First-principles data

formula	system	method	remark	E$_{FS}$ relative to neutral site + H$_2$O(g) [eV]
V_O close to the interface in GeO$_2$/Ge(001) model 2	1.5 Å into the Ge from interface 1, total charge 0, reaction: Ge-Ge + H2O → Ge-OH + H-Ge	r2SCAN	one path at one site in one model; the products have a lower arrangement; not checked against measurements	1.00